Within r²SCAN, the (110) surface plane of Nb5In [P4/mmm, No. 123] (4.8-Å-thick slab) is found to have a density of electronic states g(E) within roughly 0.2 eV on either side of the Fermi level of 1.344 states/eV per atom.
A (010) slab of TaWMo2 (approximately 9 Å thick, indexed in the ordered unit cell, with Ti on the outermost Mo sites) was studied in HSE06, where its electron work function equals 4.83 eV.
Within rSCAN, Mo3Al8 [C2/m, No. 12] is found to have a density of electronic states g(E) within roughly 0.4 eV on either side of the Fermi level of 0.165 states/eV per atom.
Within r²SCAN+D3(BJ), the (001) surface plane of Ca2W2N5 [C2/m, No. 12] (5.7-Å-thick slab) is found to have a surface energy per unit area of 1.13 J/m2.
A neutral manganese-on-cobalt antisite defect in MnCoB2 [Pmc2_1, No. 26] (32-site supercell, all Δμ = 0 relative to the elemental phases) was studied in r²SCAN, where its formation energy E_f equals -0.55 eV.
Within PBEsol, Sr2In2O5 [C2/m] (remark: doubtful) is found to have a directionally averaged hole effective mass (harmonic mean) of 1.568 m_0.
Within rev-vdW-DF2, CuMoO4 (cupric molybdate) [Cmcm, No. 63] (remark: doubtful: it includes the strain energy of another functional's geometry) is found to have a ΔHf of -1.58 eV atom⁻¹. When CuMoO4 (P-1) is measured, the formation enthalpy is -225 kcal/mol (298 K).
Within HSE06, the (11-20) surface plane of HfTaVC2 [R3m, No. 160] (6.2-Å-thick slab) is found to have a density of electronic states g(E) within roughly 0.2 eV on either side of the Fermi level of 0.318 states/eV per atom.
N substituting for C in Mn3SnC [Pm-3m] (1 in 7) was studied in PBEsol+DMFT, where its maximum dynamically screened moment of a d shell in the paramagnetic state equals 1.303 μ_B and its largest instantaneous d-electron local moment equals 2.304 μ_B.
Br substituting for Se in SnSe [I4/mmm] (1 in 18) was studied in HSE06, where its substitution energy equals 0.29 eV.
A (110) slab of Au2AgZn (~10 Å thick, outermost Ag replaced by Cd) was studied in PBEsol, where its average nearest-neighbour interatomic distance equals 2.703 Å, its out-of-plane distance between the outermost atoms equals 8.810 Å and its substituent–host nearest-neighbor distance in the film equals 2.942 Å.
CaMg2Rh [Cmcm, No. 63] was studied in PBEsol, where its density of electronic states g(E) within roughly 0.4 eV on either side of the Fermi level equals 0.475 states/eV per atom.
Within HSE06, the (110) surface plane of RbIO3 (rubidium iodate) [Pmn2_1, No. 31] (10.9-Å-thick slab) is found to have a surface energy per unit area of 0.21 J/m2.
Within r²SCAN, the (110) surface plane of MnCu2Al Heusler alloy (4.1-Å-thick slab) is found to have a total magnetic moment per atom of 1.15 Bohr magnetons per atom.
Within r²SCAN+rVV10, the (100) surface plane of Ni7Ge2Si [I4/mmm, No. 139] (3.6-Å-thick slab) is found to have a density of electronic states g(E) within roughly 0.2 eV on either side of the Fermi level of 0.931 states/eV per atom.
The (001) surface plane of Nb2W [I4/mmm, No. 139] (4.9-Å-thick slab) was studied in SG4 (remark: doubtful), where its density of electronic states g(E) within roughly 0.2 eV on either side of the Fermi level equals 1.153 states/eV per atom.
Within r²SCAN, ordered Mg0.5Hg1.5OS [C2, No. 5] is found to have a calculated VBM–CBM gap of 0.00 eV.
The (110) surface plane of Cs2AgIrCl6 [Fm-3m, No. 225] (7.1-Å-thick slab) was studied in r²SCAN, where its electron affinity equals 4.64 eV.
Within PBEsol, a neutral niobium-on-molybdenum antisite defect in TiNbMo2N4 [P-6m2, No. 187] (32-site supercell, all Δμ = 0 relative to the elemental phases) is found to have a formation energy E_f of -1.15 eV.
Within r²SCAN+D3(BJ), a two-dimensional structure of In3Ga3STe5 [Cm, No. 8] (1-layer) is found to have a ΔHf of -0.39 eV atom⁻¹.
A two-dimensional structure of BiSbSeTe2 [R-3m, No. 166] (layer count 2) was studied in rVV10, where its conduction-band effective mass equals 0.08 m_0.
Within r²SCAN, neutral interstitial promethium in Pm2O3 (promethia) [P-3m1, No. 164] (30-atom simulation cell) is found to have a maximum host-atom displacement of 0.274 Å.
Within AM05, a neutral missing silver atom in AgCu2 [I4/mmm, No. 139] (in the copper-rich limit, using a cell of 27 atoms) (remark: doubtful: it includes the strain energy of another functional's geometry) is found to have a formation energy E_f of 1.32 eV.
The (001) surface plane of SrAgCrTe3 [P2_1/m, No. 11] (9.4-Å-thick slab) was studied in PBEsol, where its surface energy per unit area equals 0.39 J/m2.
Substitutional strontium on the potassium site (site 1 of 2) in K2PbZrSe4 [P2/m, No. 10] (site fraction 1/8) was studied in HSE06, where its calculated occupied-unoccupied gap equals 0.000 eV.
Within r²SCAN, the (11-20) surface plane of BaGeAs [P-6m2, No. 187] (18.3-Å-thick slab) is found to have a density of electronic states g(E) within roughly 0.2 eV on either side of the Fermi level of 0.248 states/eV per atom.
Within rVV10, Ge2SnF8 [C2/m, No. 12] is found to have a ΔHf of -2.37 eV atom⁻¹.
AgSnBi [I4mm, No. 107] was studied in r²SCAN, where its atomic volume equals 25.5 A^3/atom.
Within HISS, the (010) surface plane of Pb5HgTe6 [C2/m, No. 12] (6.8-Å-thick slab) is found to have a calculated min. direct gap of 0.396 eV.
Within rSCAN, substitutional oxygen on the boron site in Pt3B [P6_322, No. 182] (site fraction 1/6) (remark: doubtful: it includes the strain energy of another functional's geometry) is found to have a substitution energy of 2.44 eV.
Within r²SCAN, the (001) surface of Ni2Cu [C2/c] (10.1 Å film) is found to have a density of electronic states g(E) within roughly 0.2 eV on either side of the Fermi level of 1.128 states/eV per atom, a degree of spin polarisation around EF of -74.90 % and a maximum local spin moment of 0.820 μ_B.
TaFe2Ni9 [P4/mmm, No. 123] was studied in PBEsol, where its density of electronic states g(E) within roughly 0.4 eV on either side of the Fermi level equals 0.757 states/eV per atom, its degree of spin polarisation around EF equals -44.78 % and its maximum local spin moment equals 3.021 μ_B.